First-principles data

Within r2SCAN+U, SrCu3Cr4O12 (Im-3) is found to have an elastic stiffness C11 of 407 GPa, an elastic stiffness C12 of 129 GPa and an elastic stiffness C44 of 113 GPa.

Within r2SCAN+U, BiZnFeO₅ (P2₁/c) is found to have an elastic stiffness C44 of 42.4 GPa, an elastic stiffness C55 of 34.4 GPa, an elastic stiffness C66 of 25.3 GPa, an elastic stiffness C15 of 8.4 GPa, an elastic stiffness C25 of -18.3 GPa and an elastic stiffness C35 of -22.9 GPa.

Ca₃Ni₆Sn₅ (Immm) was studied in DFT-r2SCAN, where its elastic stiffness C11 equals 175 GPa, its elastic stiffness C12 equals 60.9 GPa, its elastic stiffness C13 equals 67.4 GPa, its elastic stiffness C22 equals 90.2 GPa, its elastic stiffness C23 equals 56.7 GPa and its elastic stiffness C33 equals 133 GPa.

Within DFT-r2SCAN, Cr₂Co₂₁B₆ (Fm3̄m) is found to have an elastic stiffness C11 of 310 GPa, an elastic stiffness C12 of 163 GPa and an elastic stiffness C44 of 113 GPa.

Within DFT-r2SCAN, Zr₅Ru₆Al (Immm) is found to have an elastic stiffness C11 of 314 GPa, an elastic stiffness C12 of 111 GPa, an elastic stiffness C13 of 160 GPa, an elastic stiffness C22 of 358 GPa, an elastic stiffness C23 of 112 GPa and an elastic stiffness C33 of 314 GPa.

Within DFT-r2SCAN, Fe5RhPt4 (Pmmm) is found to have an elastic stiffness C44 of 127 GPa, an elastic stiffness C55 of 58.3 GPa and an elastic stiffness C66 of 126 GPa.

Within DFT-r2SCAN, V₂Al₅Ge₅ (Cmcm) is found to have an elastic stiffness C44 of 70.8 GPa, an elastic stiffness C55 of 72.7 GPa and an elastic stiffness C66 of 73.5 GPa.

La₄SnBi₂Se (P2/m) was studied in r2SCAN+rVV10, where its elastic stiffness C11 equals 95.3 GPa, its elastic stiffness C12 equals 29.7 GPa, its elastic stiffness C13 equals 40.8 GPa, its elastic stiffness C22 equals 91.4 GPa, its elastic stiffness C23 equals 43.1 GPa and its elastic stiffness C33 equals 81.6 GPa.

cobalt cyanamide (P6₃/mmc) was studied in DFT-r2SCAN, where its elastic stiffness C11 equals 149 GPa, its elastic stiffness C12 equals 69.6 GPa, its elastic stiffness C13 equals 94.9 GPa, its elastic stiffness C33 equals 437 GPa and its elastic stiffness C44 equals 19.9 GPa.

Ni(PF₆)₂ (P1̄) was studied in r2SCAN+U+rVV10, where its elastic stiffness C11 equals 62.9 GPa, its elastic stiffness C12 equals 18.1 GPa, its elastic stiffness C13 equals 13.5 GPa, its elastic stiffness C22 equals 95.2 GPa, its elastic stiffness C23 equals 18.5 GPa and its elastic stiffness C33 equals 42.8 GPa.

monoclinic potassium hexabromostannate(IV) was studied in r2SCAN+rVV10, where its elastic stiffness C11 equals 21.8 GPa, its elastic stiffness C12 equals 11.1 GPa, its elastic stiffness C13 equals 14.6 GPa, its elastic stiffness C22 equals 19.1 GPa, its elastic stiffness C23 equals 12.9 GPa and its elastic stiffness C33 equals 23.0 GPa.

Ca₂Cu₂O₅ (Pna2₁) was studied in DFT-r2SCAN, where its elastic stiffness C44 equals 22.2 GPa, its elastic stiffness C55 equals 63.8 GPa and its elastic stiffness C66 equals 26.1 GPa.

Within r2SCAN+rVV10, C₇H₈AuBrN₂ (P1̄) is found to have an elastic stiffness C44 of 7.6 GPa, an elastic stiffness C55 of 10.1 GPa, an elastic stiffness C66 of 3.9 GPa, an elastic stiffness C14 of 1.7 GPa, an elastic stiffness C15 of 0.2 GPa and an elastic stiffness C16 of 1.3 GPa.

Fe₅Zn (Cmmm) was studied in DFT-r2SCAN, where its elastic stiffness C44 equals 32.5 GPa, its elastic stiffness C55 equals 118 GPa and its elastic stiffness C66 equals 100 GPa.

Within DFT-r2SCAN, Ca2AgSn5 (I-42m) is found to have an elastic stiffness C11 of 54.0 GPa, an elastic stiffness C12 of 21.0 GPa, an elastic stiffness C13 of 33.6 GPa, an elastic stiffness C33 of 87.3 GPa, an elastic stiffness C44 of 19.2 GPa and an elastic stiffness C66 of 2.4 GPa.

K₃FeSe₃ (P2₁/c) was studied in r2SCAN+rVV10, where its elastic stiffness C11 equals 36.9 GPa, its elastic stiffness C12 equals 11.8 GPa, its elastic stiffness C13 equals 18.6 GPa, its elastic stiffness C22 equals 28.4 GPa, its elastic stiffness C23 equals 12.0 GPa and its elastic stiffness C33 equals 38.5 GPa.